First-principles data

the gas-phase dissociative electron attachment e⁻ + ReOF5 → ReOF4⁻ + F
functional: r2SCAN-D4//ωB97X-D3(BJ)
remark: not checked against measurements
thermochemical threshold energy at 0 K: 0.92 eV